Calculated properties

* CrNb2CN2 [Immm], -1.5% biaxial strain in the (010) plane: HSE06 hybrid DFT calculated band gap 0.00 eV
* AlB2P2Sb [P3m1]: HSE06 hybrid DFT calculated band gap 1.04 eV
* Al2Ga2GeO8 [C2/m]: HSE06 hybrid DFT calculated band gap 5.11 eV
* CaCuAsN [P4/nmm]: HSE06 hybrid DFT calculated band gap 0.00 eV
* BaLiCuSi [R3m], on the lattice of BaPdCuSi: HSE06 hybrid DFT calculated band gap 0.00 eV
* NaGdSe2 [R-3m], -0.8% biaxial strain in the (0001) plane: r2SCAN meta-GGA calculated band gap 1.87 eV
* BaSrAg2P2 [P-3m1], -3.6% biaxial strain in the (0001) plane, other dimensions held: HSE06 hybrid DFT calculated band gap 0.33 eV
* Zr2ZnN [P6_3/mmc]: HSE06 hybrid DFT calculated band gap 0.00 eV